SiO2(101) (α-cristobalite, single SiOH: 4.9 nm⁻²), C atom (in C4H12N2Sn; bonded to 3 H and N; C-N 1.44 Å) of the adsorbed product of the step O-Sn(NMe2)3* + H → O-Sn(NMe2)2* + HNMe2 (earlier: Sn(NMe2)4 binds at O-H and loses NMe2 as HNMe2), adsorbed at an areal density of 0.61/nm² by PBEsol ΔSCF on r²SCAN+rVV10 geometries (remark: not checked against measurements; the product may have lower forms) → C 1s core-level shift relative to C bonded to 3 H and N in gas-phase Sn(NMe2)4 0.55 eV